Simulation summary

CoAl2 (space group Fm-3m) / vdW-DF-C09 / average volume per atom: 14.9 A^3/atom
CoNbO3 (space group R-3) / PBEsol (remark: not the ground state; without LO-TO splitting) / top zone-centre optical mode: 555 1/cm